Calculated properties

Task: estimate the r2SCAN result for an O atom (bonded to 1 In, 1 Ga and 2 Zn; to 1 In, 1 Ga and 1 Zn without the defect; 3.44 Å from the defect) at interstitial H (charge -1; as a hydroxyl; nearest metals Ga at 2.4 Å, In at 2.5 Å, Ga at 2.7 Å, Zn at 2.7 Å and In at 2.7 Å) in amorphous In-Ga-Zn oxide (In:Ga:Zn = 2:1:1) (remark: such values missed their lab check; a learned potential made the glass; metals trap two of the electrons, and in HSE06 such forms are almost never as stable as charge +1; includes a lasting rearrangement of the glass).
Answer: NQCC C_Q for ¹⁷O 3.46 MHz and quadrupolar asymmetry 0.21

Q: What does r2SCAN give for an O atom (of a hydroxyl; neighbours Zn at 2.03 Å (which has 4 O), Zn at 2.13 Å (5 O), In at 2.19 Å (5 O); H at 1.011 Å; 1.01 Å from the defect) at interstitial H (charge -1; as a hydroxyl; nearest metals Zn at 2.5 Å, Zn at 2.6 Å, Zn at 2.6 Å, Zn at 2.7 Å and In at 2.7 Å) in a-InZnO (In:Zn = 1:5) (remark: such values missed their lab check; a learned potential made the glass; it may ionize in a larger cell; metals trap two of the electrons, and in HSE06 such forms are almost never as stable as charge +1; includes a lasting rearrangement of the glass)?
A: The NQCC C_Q for ¹⁷O is -3.80 MHz and the quadrupolar asymmetry is 0.72.

Q: What does r2SCAN with semicore states give for an O atom (bonded to 3 In and 1 Zn at 2.07 to 2.19 Å) in a-InGaZnO (In:Ga:Zn = 4:1:1) (undefected host, quenched structure no. 5) (remark: such values missed their lab check; a learned potential made the glass; the sign means little, as η is near 1)?
A: The NQCC C_Q for ¹⁷O is 1.93 MHz.

Task: estimate the HSE06 on r2SCAN geometries result for an O atom (bonded to 2 In and 2 Ga; 2.66 Å from the defect) at an O vacancy with one H 4.6 Å away (charge +1; as H on metal; the missing O was bonded to 1 In and 3 Zn; the metals nearest to the vacant site are Zn at 1.9 Å, Zn at 2.3 Å, In at 2.6 Å, Zn at 2.9 Å and Ga at 3.2 Å) in amorphous InGaZnO4 (cooled at 270 K/ps) (remark: such values missed their lab check; a learned potential made the glass; includes a lasting rearrangement of the glass).
Answer: NQCC C_Q for ¹⁷O 4.07 MHz

Task: estimate the r2SCAN result for an O atom (bonded to 1 Ga and 3 Zn; 3.15 Å from the defect) at interstitial H (charge +1; as a hydroxyl; nearest metals Zn at 2.3 Å, Zn at 2.3 Å, Ga at 2.4 Å, Zn at 2.5 Å and Ga at 3.0 Å) in a-GaZnO (Ga:Zn = 1:1) (remark: such values missed their lab check; a learned potential made the glass).
Answer: NQCC C_Q for ¹⁷O 2.74 MHz and quadrupolar asymmetry 0.45

Task: estimate the LAK on r2SCAN geometries result for an O atom (bonded to 1 In and 2 Ga at 1.83 to 2.11 Å) in a-InGaZnO (In:Ga:Zn = 2:3:1) (undefected host, quenched structure no. 6) (remark: such values missed their lab check; a learned potential made the glass).
Answer: NQCC C_Q for ¹⁷O 4.69 MHz

Q: What does HSE06 on r2SCAN geometries give for an O atom (bonded to 2 In, 1 Ga and 1 Zn; 3.32 Å from the defect) at interstitial H (charge +1; as a hydroxyl; nearest metals In at 2.7 Å, In at 2.8 Å, Zn at 2.8 Å, Zn at 2.8 Å and Ga at 3.1 Å) in a-InGaZnO (In:Ga:Zn = 2:1:3) (remark: such values missed their lab check; a learned potential made the glass; includes a lasting rearrangement of the glass)?
A: The NQCC C_Q for ¹⁷O is -2.18 MHz.

Task: estimate the r2SCAN with semicore states result for an O atom (bonded to 4 In at 2.11 to 2.64 Å) in a-In2O3 (undefected host, quenched structure no. 5) (remark: such values missed their lab check; a learned potential made the glass).
Answer: NQCC C_Q for ¹⁷O 2.03 MHz